Computed values

- pristine Ru(0001), band of the C-H stretch of CH3 bonded to three Ru (one mode per cell) at the reacting site after the step AlMe2(OiPr) → AlMe(OiPr)* + Me*, 1.0 nm² cell: rev-vdW-DF2 (remark: the product may have lower forms) mean bond length ⟨r⟩ of the stretching bonds 1.125 Å
- NH2-functionalized (101) face of α-cristobalite SiO2 (4.9 groups/nm²), band of the free N-H stretch of weakly hydrogen-bonded NH2 bonded to Hf and Si (one mode per cell) at the reacting site after the step N-H* + HfCl4 → N-HfCl3* + HCl, 1.6 nm² cell: DFT-PBEsol (remark: one of several forms of this termination; the product may have lower forms) mean bond length ⟨r⟩ of the stretching bonds 1.026 Å
- amorphous InGaZnO4 surface carrying 6.9 × 10¹⁴ OH/cm², band of the Si-O stretch of O bonded to Ga and Si (mixed with the Ga-O stretch of O bonded to Ga and Si; one mode per cell) at the reacting site before the step O-H* + O-SiH2(NHtBu)* → (O)2SiH2* + tBuNH2 (earlier: SiH2(NHtBu)2 binds at O-H and loses NHtBu as tBuNH2), 1.2 nm² cell: r²SCAN+rVV10 (remark: one small patch, and a learned potential made the glass) mean bond length ⟨r⟩ of the stretching bonds 1.622 Å, bond-parallel Cartesian force constant k_∥ between the two bonded atoms 27.9 eV/Å², share of the assigned vibration in the band 72 %
- NH2/NH-terminated β-Si3N4(0001) (6.0 NH2 nm⁻², 6.0 NH nm⁻²), band of the symmetric N-H stretch of weakly hydrogen-bonded NH2 bonded to Hf and Si (one mode per cell) at the reacting site after the step N-H* + HfBr4 → N-HfBr3* + HBr, 1.5 nm² cell: rev-vdW-DF2 (remark: the product may have lower forms) mean bond length ⟨r⟩ of the stretching bonds 1.026 Å
- pristine Mo(110), band of the Pt-C stretch of CH3 bonded to two Mo and Pt (mixed with the Pt-C stretch of CH3 bonded to Pt; one mode per cell) at the reacting site after the step Pt(MeCp)Me3 → Pt(MeCp)Me2* + Me*, 1.1 nm² cell: DFT-PBEsol (remark: other bonds also changed, which the equation doesn't show; the product may have lower forms) mean bond length ⟨r⟩ of the stretching bonds 2.088 Å
- (-111) facet of monoclinic HfO2 hydroxylated to 2.3 terminal and 2.3 bridging OH sites per nm², band of the Hf-O stretch of O bonded to Hf and Si (mixed with the antisymmetric Hf-O stretch of O bonded to three Hf and Si; one mode per cell) at the reacting site after the step O-H* + Si2Cl6 → O-Si(SiCl3)Cl2* + HCl (SiCl3 = trichlorosilyl), 1.3 nm² cell: rev-vdW-DF2 (remark: the product may have lower forms) mean bond length ⟨r⟩ of the stretching bonds 2.065 Å
- otherwise H-covered Ge(110), band of the Ge-H stretch of GeH bonded to three Ge (2 modes per cell) beside the reacting site before the step BH3(g) → BH2* + H* (at two bonded surface atoms (bare Ge and bare Ge)), 1.4 nm² cell: r²SCAN+rVV10 mean bond length ⟨r⟩ of the stretching bonds 1.547 Å, bond-parallel Cartesian force constant k_∥ between the two bonded atoms 14.5 eV/Å²
- amorphous Al2O3 surface carrying 7.2 × 10¹⁴ OH/cm², band of the O-H stretch of hydrogen-bonded OH bonded to two Al (the lower in wavenumber of 2 such; one mode per cell), 1.1 nm² cell: rev-vdW-DF2 (remark: one small patch, and a learned potential made the glass) mean bond length ⟨r⟩ of the stretching bonds 0.996 Å
- H/Si(100)-(2×1) at 1 ML coverage (one H on each dimerized Si), band of the C-C stretch of CH bonded to two C (mixed with the bend of CH bonded to two C; the 2nd highest in wavenumber of 3 such; one mode per cell) at the reacting site after the step Si-H* + CoCp2 → Si-C5H5* + CoH(C5H5), 1.2 nm² cell: rev-vdW-DF2 (remark: the product may have lower forms) mean bond length ⟨r⟩ of the stretching bonds 1.376 Å
- bare Co(0001), band of the N-H stretch of NH bonded to C and two Co (one mode per cell) at the reacting site after the step aniline → NHPh* + H* (aniline dissociates at a bond to H), 0.8 nm² cell: r²SCAN+rVV10 (remark: the product may have lower forms) mean bond length ⟨r⟩ of the stretching bonds 1.023 Å, bond-parallel Cartesian force constant k_∥ between the two bonded atoms 37.5 eV/Å²